Formula  Case  Functional  Remark  Result
the reaction MoO2(acac)2* → MoO2(acac)* + acac* on Mo(110) precovered with 9.1 O per nm²  1.75 nm² cell, acac: acetylacetonate  r2SCAN+rVV10//rev-vdW-DF2  the same calculation in rev-vdW-DF2 missed its lab check on clean surfaces' barriers; the barrier may be too high, as the path starts above the reactants' lowest state; DFT didn't follow the whole path  intrinsic activation energy of the surface step, from the adsorbed reactant 1.22 eV; apparent activation energy relative to the gas-phase reactant -4.51 eV; E_TS(covered) − E_TS(clean), both relative to the gas phase 2.06 eV
the reaction SiH3CH3* → SiH2CH3* + H* on Ni/Si-terminated NiSi(111) precovered with 6.9 Cl per nm²  1.16 nm² cell  optB88-vdW//rev-vdW-DF2  the same calculation in rev-vdW-DF2 missed its lab check on clean surfaces' barriers; the saddle has no imaginary mode on a rigid slab; the surface itself rearranges  intrinsic activation energy of the surface step, from the adsorbed reactant 0.63 eV
dissociation of adsorbed Rh(hfac)(CO)2 into adsorbed Rh(CF3C(O)CC(CF3)O)(CO)2 and adsorbed H on Rh(211) carrying 5.6 preadsorbed O atoms per nm²  1.78 nm² cell, hfac: hexafluoroacetylacetonate  rev-vdW-DF2  this method missed its lab check on clean surfaces' barriers  intrinsic activation energy of the surface step, from the adsorbed reactant 1.44 eV; apparent activation energy relative to the gas-phase reactant -0.69 eV
surface reaction Hf(NH2)Br3_ads → Hf(NH)Br3_ads + H_ads on HfN(100), Hf/N termination  -  r2SCAN+rVV10//rev-vdW-DF2  the same calculation in rev-vdW-DF2 missed its lab check  intrinsic activation energy of the surface step, from the adsorbed reactant 1.39 eV
reaction Ru(Me-amd)2(CO)2* → Ru(Me-amd)(CO)2* + Me-amd* on Ru(0001) precovered with 4.4 C2H5 per nm²  1.59 nm² cell, Me-amd: N,N'-dimethylacetamidinate  RPBE//rev-vdW-DF2  the layer rearranges into a higher form than its reference, and a lower one may exist; the search may have missed a lower arrangement of the layer; DFT didn't follow the whole path; the reactant is unbound in this method, so this means little  intrinsic activation energy of the surface step, from the adsorbed reactant 0.42 eV
reaction Mo((CH3)3CN)2(N(CH3)2)2* → Mo((CH3)3CN)(N(CH3)2)2* + (CH3)3CN* on Mo/Si-terminated tetragonal MoSi2(110)  -  rev-vdW-DF2  this method missed its lab check  intrinsic activation energy of the surface step, from the adsorbed reactant 0.50 eV; apparent activation energy relative to the gas-phase reactant -2.69 eV
reaction Al(C2H5)2(dmap)* → Al(C2H5)2* + dmap* on Al-terminated NiAl(100)  dmap: 1-dimethylamino-2-propoxide  optB88-vdW//rev-vdW-DF2  the same calculation in rev-vdW-DF2 missed its lab check  intrinsic activation energy of the surface step, from the adsorbed reactant 0.40 eV; apparent activation energy relative to the gas-phase reactant -2.02 eV
reaction SiH2Cl2* → SiH2Cl* + Cl* on Si-terminated PtSi(011) (axes b < a < c) precovered with 3.8 CH3 per nm²  cell cross-section 1.58 nm^2  rev-vdW-DF2  this method missed its lab check on clean surfaces' barriers  intrinsic activation energy of the surface step, from the adsorbed reactant 0.40 eV; E_a,rev (from separately adsorbed products) 1.79 eV; apparent activation energy relative to the gas-phase reactant -0.03 eV; E_TS(covered) − E_TS(clean), both relative to the gas phase -0.10 eV
AlH(CH3)2* → AlH(CH3)* + CH3* on hfac-precovered (2.2 nm⁻²) Al-terminated θ-CuAl2(001)  1.83 nm² cell, hfac: hexafluoroacetylacetonate  optB88-vdW//rev-vdW-DF2  the same calculation in rev-vdW-DF2 missed its lab check on clean surfaces' barriers; the layer rearranges into a lower form than its reference; counts from the reactant's rearranged layer; the search may have missed a lower arrangement of the layer  intrinsic activation energy of the surface step, from the adsorbed reactant 0.22 eV
CHOH* dissociation into CH* and OH* on Ir(111) with 5.8 preadsorbed CH3C per nm²  cell cross-section 1.03 nm^2  rev-vdW-DF2  this method missed its lab check on clean surfaces' barriers  intrinsic activation energy of the surface step, from the adsorbed reactant 0.64 eV; E_a,rev (from separately adsorbed products) 0.84 eV; E_TS(covered) − E_TS(clean), both relative to the gas phase 0.33 eV
reaction CH3OH* → CH2OH* + H* on Si-terminated ZrSi2(021) (axes c < a < b)  -  r2SCAN+rVV10//rev-vdW-DF2  the same calculation in rev-vdW-DF2 missed its lab check  intrinsic activation energy of the surface step, from the adsorbed reactant 1.47 eV; apparent activation energy relative to the gas-phase reactant 0.66 eV
fluorine loss from adsorbed TiF4 (TiF4* → TiF3* + F*) on the Si/Ti-terminated C54-TiSi2(131) slab with bulk axes a < b < c  -  rev-vdW-DF2  this method missed its lab check; the barrier may be too low, as DFT didn't follow the whole path  intrinsic activation energy of the surface step, from the adsorbed reactant 0.30 eV; apparent activation energy relative to the gas-phase reactant -2.26 eV
the reaction Al(CH3CH(CH2)CH3)3F* → Al(CH3CH(CH2)CH3)2F* + CH3CH(CH2)CH3* on Al/Ir-terminated IrAl(110)  -  rev-vdW-DF2  this method missed its lab check; a bond is so stretched that an adsorbate may be little more than its pieces; the path may not begin at the reactant's pose; DFT didn't follow the whole path  intrinsic activation energy of the surface step, from the adsorbed reactant 0.65 eV
cyclo[CH(SiH2)CHCHCHCH](ads) → C5H5(ads) + SiH2(ads) over Co/Si-terminated CoSi2 (110)  -  optB88-vdW//rev-vdW-DF2  the same calculation in rev-vdW-DF2 missed its lab check  intrinsic activation energy of the surface step, from the adsorbed reactant 0.75 eV
decomposition of SiH3CH3* to CH3* + SiH3* on Si-covered Ru/Si-terminated RuSi(110) (CsCl structure type) at 14.4 Si/nm²  cell cross-section 0.97 nm^2  optB88-vdW//rev-vdW-DF2  the same calculation in rev-vdW-DF2 missed its lab check on clean surfaces' barriers  intrinsic activation energy of the surface step, from the adsorbed reactant 2.08 eV; apparent activation energy relative to the gas-phase reactant 1.71 eV
dissociation of adsorbed Si3H8 into adsorbed SiH3SiH2SiH2 and H on PF3-precovered Co/Si-terminated CoSi(100) (4.3 PF3/nm²)  cell cross-section 1.17 nm^2  optB88-vdW//rev-vdW-DF2  the same calculation in rev-vdW-DF2 missed its lab check on clean surfaces' barriers  intrinsic activation energy of the surface step, from the adsorbed reactant 0.18 eV; apparent activation energy relative to the gas-phase reactant -1.07 eV
reaction Rh(PF3)* → Rh* + PF3* on Al/Rh-terminated RhAl(110) precovered with 7.9 P per nm²  cell cross-section 1.01 nm^2  r2SCAN+rVV10//rev-vdW-DF2  the same calculation in rev-vdW-DF2 missed its lab check on clean surfaces' barriers; the surface itself rearranges; the layer rearranges into a lower form than its reference; the layer has a lower arrangement that the search missed; counts from the reactant's rearranged layer; the top may be too high, as its layer is in a higher form than the reactant's; the search may have missed a lower arrangement of the layer; the barrier may be too low, as DFT didn't follow the whole path  intrinsic activation energy of the surface step, from the adsorbed reactant 1.08 eV
reaction CN* → C* + N* on Al/Co-terminated CoAl(110) precovered with 3.3 I per nm²  cell cross-section 0.91 nm^2  RPBE//rev-vdW-DF2  -  intrinsic activation energy of the surface step, from the adsorbed reactant 2.63 eV; E_a,rev (from separately adsorbed products) 1.94 eV; E_TS(covered) − E_TS(clean), both relative to the gas phase 0.25 eV
reaction Ru(tmm)(CO)3* → Ru(CH2C(CH)CH2)(CO)3* + H* on Al/Ru-terminated RuAl(110)  tmm: trimethylenemethane  RPBE//rev-vdW-DF2  a pose with a barely broken bond is lower  intrinsic activation energy of the surface step, from the adsorbed reactant 0.43 eV
reaction TaH(NH2)Cp2* → TaHCp2(NH)* + H* on N-terminated ε-TaN(10-11)  -  RPBE//rev-vdW-DF2  an adsorbate's ring lies on the surface, and has nearly left its metal  intrinsic activation energy of the surface step, from the adsorbed reactant 0.27 eV
cyclo[C(CH3)N(CH3)SiN(CH3)]* → SiN(C(CH3)(NCH3))(CH3)* on Co(0001)  -  RPBE//rev-vdW-DF2  -  intrinsic activation energy of the surface step, from the adsorbed reactant 0.38 eV
the reaction Ni(tmeda)(C2H5)Cl* → Ni(tmeda)Cl* + C2H5* on Ni(111)  tmeda: tetramethylethylenediamine  r2SCAN+rVV10//rev-vdW-DF2  the same calculation in rev-vdW-DF2 missed its lab check; the barrier may be too low, as DFT didn't follow the whole path  intrinsic activation energy of the surface step, from the adsorbed reactant 0.04 eV
surface reaction C2H2(a) → CHC(a) + H(a) on the Si termination of HfSi(210) (unit cell axes b < c < a)  -  RPBE//rev-vdW-DF2  the barrier may be too low, as DFT didn't follow the whole path  intrinsic activation energy of the surface step, from the adsorbed reactant 1.33 eV; apparent activation energy relative to the gas-phase reactant -0.28 eV
the reaction Si3H8* → SiH3SiHSiH3* + H* on Si-terminated tetragonal WSi2(112) precovered with 14.5 Si per nm²  1.24 nm² cell  rev-vdW-DF2  this method missed its lab check on clean surfaces' barriers; the surface itself rearranges; the layer rearranges into a lower form than its reference; an adsorbed state may be short-lived; the search may have missed a lower arrangement of the layer  intrinsic activation energy of the surface step, from the adsorbed reactant 0.38 eV